Ba2La2Se5 (barium lanthanum selenide) in Cmce, orthorhombic, calculated at 300 K / r2SCAN+rVV10 / frequency at 50% cumulative lattice thermal conductivity for 100 nm grains 44 cm⁻¹ / frequency at 90% cumulative lattice thermal conductivity for 100 nm grains 117 cm⁻¹
Ba3Al2As4 (barium aluminum arsenide) in Pnma, orthorhombic / r2SCAN and r2SCAN+rVV10 / highest infrared-active longitudinal optical mode frequency 373 cm⁻¹
Ag2CdGeS4 in Pmn21, orthorhombic / r2SCAN / phonon cutoff frequency 403 cm⁻¹ / maximum ω_LO(Γ) 402 cm⁻¹ / mean phonon frequency 180 cm⁻¹ / Debye temperature Θ_D based on the mean phonon frequency ⟨ω⟩ 346 K / largest gap in the phonon spectrum 69 cm⁻¹ / E_ZPE 33.5 meV per atom
Ir4Si5 (iridium silicide) in P21/m, monoclinic / r2SCAN / vibrational Helmholtz energy A_vib at 50 K 47 meV per atom / vibrational Helmholtz energy A_vib at 100 K 44 meV per atom / vibrational Helmholtz energy A_vib at 200 K 31 meV per atom / vibrational Helmholtz energy A_vib at 298 K 8 meV per atom / vibrational Helmholtz energy A_vib at 600 K -100 meV per atom / vibrational Helmholtz energy A_vib at 1000 K -302 meV per atom
BaSr4S5 (barium strontium sulfide) in Immm, orthorhombic, calculated at 300 K / r2SCAN+rVV10 / phonon thermal conductivity in the a direction inside one 100 nm grain 4.3 W m⁻¹ K⁻¹ / lattice thermal conductivity κ_L of an individual 100 nm crystallite along the b axis 4.0 W m⁻¹ K⁻¹ / κ_L ∥ c (within one 100 nm grain) 2.8 W m⁻¹ K⁻¹
Cu4TiS4 (copper titanium sulfide) in I-42m, tetragonal / r2SCAN / phonon cutoff frequency 455 cm⁻¹ / maximum ω_LO(Γ) 455 cm⁻¹ / mean phonon frequency 209 cm⁻¹ / Debye temperature Θ_D based on the mean phonon frequency ⟨ω⟩ 400 K / largest gap in the phonon spectrum 106 cm⁻¹ / E_ZPE 38.8 meV per atom
Y2Ru3Ge5 in Ibam, electrons / HSE06+SOC / Seebeck coefficient at 900 K and a carrier concentration of 1e+18 cm⁻³ 13 uV/K / Seebeck coefficient at 900 K and a carrier concentration of 1e+19 cm⁻³ 12 uV/K / Seebeck coefficient at 900 K and a carrier concentration of 1e+20 cm⁻³ 9 uV/K / Seebeck coefficient at 900 K and a carrier concentration of 1e+21 cm⁻³ -12 uV/K
gadolinium zirconate in C2/m, monoclinic / r2SCAN and HSE06 / static ε_r 10.8; vs experimental value: Gd2Zr2O7 (pyrochlore, Fd-3m): static permittivity = 33
Ag2F6Te in P42/mnm, tetragonal, p-type transport / HSE06+SOC / Seebeck coefficient at 300 K and a carrier concentration of 1e+18 cm⁻³ 687 uV/K / Seebeck coefficient at 300 K and a carrier concentration of 1e+19 cm⁻³ 488 uV/K / Seebeck coefficient at 300 K and a carrier concentration of 1e+20 cm⁻³ 289 uV/K / Seebeck coefficient at 300 K and a carrier concentration of 1e+21 cm⁻³ 92 uV/K
CaPd3Ti4O12 (calcium palladium titanium oxide) in Im-3, cubic / HSE06 / ε_inf 6.69 / real part of the refractive index 2.59 / optical birefringence 0.000 / reflectance in the transparent region below the gap 0.196 / α_e 32.9 Å³ per formula unit
Ba4FeTi2O10 (barium iron titanium oxide) in Cmce, orthorhombic, calculated at 300 K / r2SCAN+U / cubic-to-harmonic force ratio in percent at classical thermal displacements 15 / 100 × τ_4ph⁻¹/τ_total⁻¹ for heat-carrying modes 14 / 100 × κ_C/(κ_P + κ_C) 24
EuMg2Sb2 in P-3m1, at 600 K / r2SCAN+rVV10 / phonon thermal conductivity (κ_ph) 2.8 W m⁻¹ K⁻¹ / lattice thermal conductivity κ_l in the absence of isotopic disorder 2.9 W m⁻¹ K⁻¹ / κ_ph with boundary scattering for 100 nm grains 2.1 W m⁻¹ K⁻¹ / lattice component of thermal diffusivity 2.0 mm²/s / constant-volume heat capacity 1.41 MJ/(m³ K) / heat-capacity-weighted anharmonic linewidth (% of frequency) 2.0
BaGa2Se6Si in P1, triclinic / r2SCAN+rVV10 and r2SCAN (remark: signs depend on the cell's orientation) / piezoelectric charge coefficient d31 1.3 pC/N / piezoelectric charge coefficient d32 0.7 pC/N / piezoelectric charge coefficient d33 -7.1 pC/N / piezoelectric charge coefficient d34 -13.5 pC/N / piezoelectric charge coefficient d35 6.0 pC/N / piezoelectric charge coefficient d36 -5.2 pC/N
RbLuO2 (rubidium lutetium oxide) in R-3m, rhombohedral / r2SCAN / ε_inf 3.54 / ε_0 − ε_∞ 10.8 / real part of the refractive index 1.88 / optical birefringence 0.102 / reflectance in the transparent region below the gap 0.094 / α_e 7.11 Å³ per formula unit
AgCuIn2S4 (silver copper indium sulfide) in I-4, tetragonal / r2SCAN / mean vibrational wavenumber of the Ag sublattice 70 cm⁻¹ / mean vibrational wavenumber of the Cu sublattice 106 cm⁻¹ / mean vibrational wavenumber of the In sublattice 122 cm⁻¹ / mean vibrational wavenumber of the S sublattice 255 cm⁻¹
BaMgO6SrW in F-43m, cubic, p-type transport / HSE06+SOC / Seebeck coefficient at 300 K and a carrier concentration of 1e+18 cm⁻³ 736 uV/K / Seebeck coefficient at 300 K and a carrier concentration of 1e+19 cm⁻³ 538 uV/K / Seebeck coefficient at 300 K and a carrier concentration of 1e+20 cm⁻³ 342 uV/K / Seebeck coefficient at 300 K and a carrier concentration of 1e+21 cm⁻³ 159 uV/K
BaSrTe2 (barium strontium telluride) in R-3m, rhombohedral, p-type transport / r2SCAN+SOC / Seebeck coefficient at 600 K and a carrier concentration of 1e+18 cm⁻³ 569 uV/K / Seebeck coefficient at 600 K and a carrier concentration of 1e+19 cm⁻³ 372 uV/K / Seebeck coefficient at 600 K and a carrier concentration of 1e+20 cm⁻³ 187 uV/K / Seebeck coefficient at 600 K and a carrier concentration of 1e+21 cm⁻³ 67 uV/K
As4HfNi3PdZr2 in Pm, monoclinic / r2SCAN+SOC (remark: The undoped crystal's own electrons and holes change the coefficient by 10 μV/K or more up to 10²¹ per cm³ at 300 K, up to 10²¹ at 600 K and up to 10²¹ at 900 K, and the second set's often at heavier doping and lower temperature too. Those values, of which some even have their sign reversed, hang on the overlap, and on giving electrons and holes the same relaxation time. r2SCAN can close a real gap. HSE06 gives these bands no gap) / S (undoped, τ ∝ 1/DOS, 300 K) 2 uV/K / S (undoped, τ ∝ 1/DOS, 600 K) 14 uV/K / S (undoped, τ ∝ 1/DOS, 900 K) 17 uV/K
Ag2Ga2TeSe3 in C2 / r2SCAN and r2SCAN+rVV10 (remark: signs depend on the cell's orientation) / linear EO (Pockels) coefficient r32 -4.08 pm/V / linear EO (Pockels) coefficient r43 -4.00 pm/V / linear EO (Pockels) coefficient r63 -3.17 pm/V / linear EO (Pockels) coefficient r52 -3.07 pm/V / linear EO (Pockels) coefficient r41 -2.83 pm/V / linear EO (Pockels) coefficient r12 2.82 pm/V
RbZn(SO4)Cl in P21/c / r2SCAN / c_v at 298 K 0.520 J/g·K
dehydrated K-natrolite (Al2K2O10Si3) / r2SCAN (remark: signs depend on the cell's orientation) / second-order NLO tensor element d33 -0.14 pm/V / second-order NLO tensor element d31 0.07 pm/V / second-order NLO tensor element d32 0.02 pm/V
Sr3Al2As4 (strontium aluminum arsenide) in C2/c, monoclinic / r2SCAN+rVV10 / rms displacement of Sr along the a axis at 298 K 0.101 angstrom / root-mean-square displacement of strontium atoms along b at 298 K 0.096 angstrom / rms displacement of Sr along c at 298 K 0.123 angstrom / rms displacement of Al along the a axis at 298 K 0.092 angstrom / root-mean-square displacement of aluminum atoms along b at 298 K 0.087 angstrom / rms displacement of Al along c at 298 K 0.094 angstrom
K3LiSi4 (potassium lithium silicide) in Pnma, orthorhombic, calculated at 300 K / r2SCAN / phonon thermal conductivity along the a axis 0.59 W m⁻¹ K⁻¹ / κ_lat (b axis) 0.58 W m⁻¹ K⁻¹ / lattice thermal conductivity along the c axis 0.54 W m⁻¹ K⁻¹
lanthanum(III) formate in R3m, rhombohedral / r2SCAN (remark: without LO-TO splitting) / top zone-centre optical mode 3022 cm⁻¹
half-Heusler BiHoNi, electrons in the conduction band / HSE06 / Seebeck coefficient at 600 K and a carrier concentration of 1e+18 cm⁻³ 32 uV/K / Seebeck coefficient at 600 K and a carrier concentration of 1e+19 cm⁻³ -240 uV/K / Seebeck coefficient at 600 K and a carrier concentration of 1e+20 cm⁻³ -251 uV/K / Seebeck coefficient at 600 K and a carrier concentration of 1e+21 cm⁻³ -85 uV/K
Ca3MoO6 (calcium molybdenum oxide) in C2/m, monoclinic, p-type transport / r2SCAN+SOC (remark: The holes are so heavy that they may hop rather than move in bands, which the calculation assumes) / Seebeck coefficient at 900 K and a carrier concentration of 1e+18 cm⁻³ 896 uV/K / Seebeck coefficient at 900 K and a carrier concentration of 1e+19 cm⁻³ 698 uV/K / Seebeck coefficient at 900 K and a carrier concentration of 1e+20 cm⁻³ 500 uV/K / Seebeck coefficient at 900 K and a carrier concentration of 1e+21 cm⁻³ 301 uV/K
In2O5Si in Pnnm, orthorhombic, calculated at 300 K / r2SCAN / frequency ω at which the normalized cumulative κ_L reaches 50% 55 cm⁻¹ / frequency ω at which the normalized cumulative κ_L reaches 90% 142 cm⁻¹
TbPd2Ge2 in I4/mmm / r2SCAN / rms displacement of Tb along c at 298 K 0.096 angstrom / rms thermal displacement of Tb atoms normal to the c axis at 298 K 0.088 angstrom / rms displacement of Pd along c at 298 K 0.103 angstrom / rms thermal displacement of Pd atoms normal to the c axis at 298 K 0.097 angstrom / rms displacement of Ge along c at 298 K 0.087 angstrom / rms thermal displacement of Ge atoms normal to the c axis at 298 K 0.093 angstrom
Ba5TeS4 in C2/m, holes / r2SCAN+SOC / Seebeck coefficient at 600 K and a carrier concentration of 1e+18 cm⁻³ 629 uV/K / Seebeck coefficient at 600 K and a carrier concentration of 1e+19 cm⁻³ 431 uV/K / Seebeck coefficient at 600 K and a carrier concentration of 1e+20 cm⁻³ 239 uV/K / Seebeck coefficient at 600 K and a carrier concentration of 1e+21 cm⁻³ 67 uV/K
defect chalcopyrite HgIn2Te4 in I-4, tetragonal / r2SCAN+rVV10 / one-dimensional r.m.s. amplitude of vibration of mercury atoms at 298 K 0.161 angstrom / one-dimensional r.m.s. amplitude of vibration of indium atoms at 298 K 0.134 angstrom / one-dimensional r.m.s. amplitude of vibration of tellurium atoms at 298 K 0.129 angstrom
B3Be3F4NaO9Sr3 in R3m, rhombohedral / r2SCAN (remark: signs depend on the cell's orientation) / piezoelectric charge coefficient d15 3.0 pC/N / piezoelectric charge coefficient d22 11.3 pC/N / piezoelectric charge coefficient d31 0.6 pC/N / piezoelectric charge coefficient d33 -0.5 pC/N
EuHgSnS4 (europium mercury tin sulfide) in Ama2, orthorhombic / PBEsol+U / stiffness coefficient c11 60.3 GPa / stiffness coefficient c12 23.0 GPa / stiffness coefficient c13 27.2 GPa / stiffness coefficient c22 55.1 GPa / stiffness coefficient c23 25.2 GPa / stiffness coefficient c33 96.2 GPa